DFT results

CsBiZnTe3 (space group #63) by r2SCAN+rVV10 -> density 6.02 g/cm³, energy above competing phases 1 meV/atom, cohesive energy 2.77 eV/atom
Mo2AlC MAX phase (space group P63/mmc) by GGA-PBEsol -> density 7.36 g/cm³, energy above competing phases 37 meV/atom, states at Fermi level 0.45 per eV per atom
DyAl (space group Pm-3m) by r²SCAN -> density 6.84 g/cm³, energy above competing phases 37 meV/atom, states at Fermi level 0.31 per eV per atom [measured: DyAl (cubic): density = 6.298 g/cm³ (X-ray density)]
AlGeTe (space group #166) by r2SCAN+rVV10 -> density 4.47 g/cm³, energy above competing phases -36 meV/atom, cohesive energy 3.77 eV/atom
Sc2Mg2Ag (space group #139) by r²SCAN -> density 3.73 g/cm³, energy above competing phases 17 meV/atom, cohesive energy 2.99 eV/atom, states at Fermi level 0.68 per eV per atom
SrCa2O3 (space group #71) by r²SCAN -> density 4.00 g/cm³, energy above competing phases 30 meV/atom, cohesive energy 5.52 eV/atom
stannite copper cadmium tin selenide (space group #121) by GGA-PBEsol -> density 5.83 g/cm³, energy above competing phases 14 meV/atom, states at Fermi level 0.01 per eV per atom [measured: density = 5.75 g/cm³ (tetragonal)]
Ne63Ag (space group #225) by rev-vdW-DF2 -> density 1.54 g/cm³, energy above competing phases 44 meV/atom